First-principles data

[MS-PBEl] Sc4C2SbAs (P-6m2): average DOS within approximately ±0.2 eV of the Fermi level = 0.283 states/eV per atom